DFT results

crystal & system & method & remark & result \\
\hline
2,2,6,6-tetramethyl-3,5-heptanedione (enol) adsorbed on TiN(111), with a full layer of O in the places of the next N & coverage 0.68 per nm², intact & rev-vdW-DF2 & an idealized termination; a bond of the surface opens & shortest bond from adsorbate O to surface Ti 1.96 Å \\
bare tungsten(110) & HfCl4 adsorbed on a full inhibitor layer of CF3COOH (bound by CF3COOH → C2OF3* + O* + ½ H2; 3.4 per nm²), 1.48 nm² slab cell, gas phase at 10 Pa & transition-state theory on optB88-vdW//r²SCAN+rVV10 & not checked against measurements; with estimated vibrations & log10 of the equilibrium fractional coverage by the intact molecule, ignoring reactions (250 °C) -3.7 \\